{"compound": "antiperovskite Ba3SnO", "method": "r²SCAN+rVV10", "G [GPa]": 29, "elastic modulus [GPa]": 71}
{"compound": "CuMnSbO4", "space_group": "Imma", "method": "r²SCAN+U", "G [GPa]": 47, "elastic modulus [GPa]": 124}
{"compound": "BaNi2O2", "space_group": "I41/amd", "method": "r²SCAN", "G [GPa]": 18, "elastic modulus [GPa]": 50}
{"compound": "CrV2O2F4", "space_group": "Pmn21", "method": "r²SCAN+U", "G [GPa]": 59, "elastic modulus [GPa]": 156}